Relaxed structures from a DFT study of the aqueous equilibrium [Ni(NH2OH)(H2O)5]²⁺ ⇌ [Ni(NH2OH)(OH)(H2O)4]⁺ + H⁺; ligand, in any protonation state: hydroxylamine

They can include metastable forms and fragments. Learned potentials proposed many of the starting structures.

A dissolved species (12 H, 1 N, 1 Ni and 6 O atoms, charge +1, triplet), relaxed in B3LYP-D4 in a continuum of water:
20
pbc="F F F"
Ni 0.023 0.016 0.226
N -0.124 -0.017 -1.87
O -0.597 -1.295 -2.271
H -0.776 0.68 -2.244
H 0.772 0.139 -2.342
O -1.959 0.762 0.459
O 0.258 0.009 2.341
O -0.683 -1.868 0.189
O 2.079 -0.529 0.119
O 0.674 2.041 0.271
H -2.586 0.024 0.532
H -2.283 1.294 -0.286
H 0.029 0.853 2.763
H -0.314 -0.651 2.764
H -0.005 -2.491 0.484
H -0.69 -1.751 -1.356
H 2.422 -0.78 0.993
H 2.242 -1.301 -0.446
H 0.031 2.672 -0.091
H 1.489 2.193 -0.233

A dissolved species with 12 outer waters (36 H, 1 N, 1 Ni and 18 O atoms, charge +1, triplet), relaxed in B3LYP-D4 in a continuum of water:
56
pbc="F F F"
Ni 0.026 -0.013 0.436
N -0.327 -0.358 -1.617
O -1.007 -1.607 -1.74
H -0.95 0.352 -2.014
H 0.501 -0.397 -2.227
O -1.932 0.839 0.683
O 0.374 0.256 2.53
O -0.773 -1.885 0.713
O 2.016 -0.76 0.284
O 0.686 1.966 0.05
H -2.514 0.122 1.029
H -2.35 1.143 -0.167
H 0.594 1.199 2.696
H -0.443 0.097 3.078
H -0.118 -2.521 1.03
H -0.991 -1.929 -0.747
H 2.276 -1.184 1.137
H 2.194 -1.423 -0.444
H 0.598 2.497 0.876
H 1.653 1.965 -0.137
O 0.432 3.024 2.573
H 0.845 3.793 2.991
H -0.539 3.081 2.751
O 3.868 1.7 -3.01
H 3.76 1.683 -2.028
H 3.571 2.581 -3.282
O -1.905 0.012 3.987
H -2.179 0.93 3.784
H -2.427 -0.539 3.361
O -2.993 -1.384 1.887
H -3.723 -1.971 1.643
H -2.147 -1.753 1.46
O 2.343 -1.62 2.851
H 1.659 -0.919 2.962
H 3.13 -1.288 3.308
O 2.615 -2.333 -1.783
H 1.902 -2.968 -2.023
H 2.516 -1.621 -2.459
O -3.034 1.555 -1.662
H -3.354 0.679 -1.998
H -3.821 2.119 -1.609
O 3.379 1.49 -0.332
H 3.051 0.595 -0.061
H 3.999 1.773 0.357
O -2.231 2.581 2.782
H -2.211 2.051 1.947
H -2.962 3.21 2.687
O -3.578 -0.994 -2.49
H -4.205 -1.45 -1.909
H -2.688 -1.326 -2.218
O 0.402 -3.825 -2.577
H 0.404 -3.943 -3.539
H -0.145 -3.021 -2.416
O 2.048 -0.267 -3.511
H 2.006 -0.466 -4.458
H 2.701 0.473 -3.417
